Formula; Case; Method; Remark; Result
bare Cu(111) substrate; ordered monolayer of the phosphonic acid C18H39O3P (R-PO(OH)2 → RPO3* + H2, R = octadecyl), areal density 5.21 nm⁻², 2-molecule supercell; optB88-vdW on rev-vdW-DF2 geometries; "this kind of calculation missed its lab check; such changes were mostly too negative; noisy by about 0.05 eV; includes a rearrangement of the surface"; change in work function on coating -0.54 eV
bare α-Al2O3(0001); ordered monolayer of the thiol C12H23F3S (R-SH → RS* + H*, R = 12,12,12-trifluorododecyl, H* on a surface anion), 3.41 molecules per nm², 2 per cell; optB88-vdW on rev-vdW-DF2 geometries; "this kind of calculation missed its lab check; such changes were mostly too negative"; change in work function on coating (the step in the vacuum level, with no band bending) 2.33 eV
α-cristobalite SiO2(101) with 4.9 single silanols per nm²; ordered monolayer of the silanetriol C12H12O3Si (O-H* + R-Si(OH)3 → O-Si(OH)2R* + H2O, R = biphenyl-4-yl), 4.9 molecules per nm², 2 per cell; rev-vdW-DF2; "this kind of calculation missed its lab check; such changes were mostly too negative; the silanes aren't cross-linked; includes a rearrangement of the surface"; change in work function on coating (the step in the vacuum level, with no band bending) -0.70 eV
bare TiN(100); ordered monolayer of the sulfonic acid C12H26O3S (R-SO3H → RSO3* + ½ H2, R = dodecyl), 3.74 molecules per nm², 1 per cell; r2SCAN+rVV10 on rev-vdW-DF2 geometries; "this kind of calculation missed its lab check; such changes were mostly too negative"; change in work function on coating 1.25 eV
bare monoclinic HfO2(-111); ordered monolayer of the carboxylic acid C12H24O3 (R-COOH → RCOO* + H*, R = 11-hydroxyundecyl, H* on a surface anion), 2.29 molecules per nm², 1 per cell; optB88-vdW on rev-vdW-DF2 geometries; "this kind of calculation missed its lab check; such changes were mostly too negative"; change in work function on coating (the step in the vacuum level, with no band bending) -2.05 eV
bare Mo(110) substrate; ordered monolayer of the thiol C6H5F9S (R-SH → RS* + ½ H2, R = 1H,1H,2H,2H-perfluorohexyl), areal density 2.86 nm⁻², 1-molecule supercell; BEEF-vdW on rev-vdW-DF2 geometries; "this kind of calculation missed its lab check; such changes were mostly too negative"; change in work function on coating -0.04 eV
pristine m-ZrO2(-111); ordered monolayer of the thiol C6H6S (R-SH → RS* + H*, R = phenyl, H* on a surface anion), areal density 4.51 nm⁻², 2-molecule supercell; r2SCAN+rVV10 on rev-vdW-DF2 geometries; "this kind of calculation missed its lab check; such changes were mostly too negative; protons moved, so the layer isn't quite the equation's product"; change in work function on coating (the step in the vacuum level, with no band bending) -0.99 eV
bare W(110) substrate; ordered monolayer of the sulfonic acid C8H18O3S (R-SO3H → RSO3* + ½ H2, R = octyl), areal density 4.04 nm⁻², 2-molecule supercell; rev-vdW-DF2; "this kind of calculation missed its lab check; such changes were mostly too negative"; change in work function on coating -3.29 eV
H/Si(100)-(2×1) (1 H on each dimer atom); ordered monolayer of the alkene C14H12 (Si-H* + R-CH=CH2 → Si-CH2CH2R*, R = biphenyl-4-yl), areal density 3.38 nm⁻², 2-molecule supercell; rev-vdW-DF2; "this kind of calculation missed its lab check; such changes were mostly too negative"; change in work function on coating (the step in the vacuum level, with no band bending) -0.57 eV
bare Ni(111) substrate; ordered monolayer of the thiol C2H6S (R-SH → RS* + ½ H2, R = ethyl), areal density 3.85 nm⁻², 1-molecule supercell; r2SCAN+rVV10 on rev-vdW-DF2 geometries; "this kind of calculation missed its lab check; such changes were mostly too negative"; change in work function on coating -1.91 eV
bare Ru(0001) substrate; ordered monolayer of the phosphonic acid C4H11O3P (R-PO(OH)2 → RPO3H* + ½ H2, R = butyl), areal density 4.54 nm⁻², 2-molecule supercell; rev-vdW-DF2; "this kind of calculation missed its lab check; such changes were mostly too negative"; change in work function on coating -2.74 eV
pristine Cu2O(111); ordered monolayer of the carboxylic acid C11H5F17O2 (R-COOH → RCOO* + H*, R = 1H,1H,2H,2H-perfluorodecyl, H* on a surface anion), areal density 1.61 nm⁻², 1-molecule supercell; r2SCAN+rVV10 on rev-vdW-DF2 geometries; "this kind of calculation missed its lab check; such changes were mostly too negative; a non-stoichiometric surface may be more stable; protons moved, so the layer isn't quite the equation's product; includes a rearrangement of the surface; the reference surface relaxed to a lower form"; change in work function on coating (the step in the vacuum level, with no band bending) -0.31 eV